Computed values

RbAgZnO$_{2}$ in #107, constrained to the RbKZnO$_{2}$ lattice | evGW0@r²SCAN | theoretical bandgap 1.49 eV
Li$_{2}$NbPO$_{6}$ in #148 | optPBE-vdW | theoretical bandgap 3.07 eV
LaYCu2Ga6 in Amm2 | r²SCAN+SOC | density of states within about 0.2 eV of the Fermi energy 0.271 states/eV per atom
HfAgZn$_{2}$ in #225 | HSE06 | volume per atom 16.8 A^3/atom
ordered In$_{0.8}$Ga$_{0.2}$P$_{0.6}$Sb$_{0.4}$ in #160, at 4 GPa | PBEsol (remark: without LO-TO splitting) | top zone-centre optical mode 338 cm^-1
V$_{3}$Mo$_{2}$ in #166 | r²SCAN | density of states within about 0.2 eV of the Fermi energy 0.813 states/eV per atom
ordered In$_{0.375}$Ga$_{0.625}$P$_{0.25}$As$_{0.75}$ in #160, -0.8% equibiaxial strain in (0001) | MACE-MPA-0+D3(BJ) (machine-learned potential) (remark: without LO-TO splitting) | top zone-centre optical mode 357 cm^-1
ZrSn$_{2}$S$_{2}$Se$_{4}$ in #156, ε_[0001] = +2.4%, uniaxial | HSE06+D3(BJ) | theoretical direct band gap 1.524 eV | E$_{strain}$ 1.632 meV per atom | applied uniaxial stress (σ > 0 for tension) 0.884 GPa